Q: What does r2SCAN+SOC give for Co3RuNi4Si4 (P-1)?
A: The electronic density of states near the Fermi level (within about 0.4 eV) is 0.762 states/eV per atom.